Calculated properties

Crystal  Symmetry  Functional  Result
BeCd4Se2S3  C2  mTASK  theoretical band gap E_g 2.99 eV
Pd12TeSeS2  Imm2, no. 44  GGA-PBEsol  V/N 15.8 Å³/atom